ordered Mg0.75Cd0.25Te (P-43m), O_Te, atomically ordered alloy, each species in equilibrium with its pure elemental phase / rev-vdW-DF2 with HSE06 band edges (remark: not checked against measurements) / defect formation energy at mid-gap: -2.14 eV / favored charge state for the Fermi level at the gap center: 0.00 e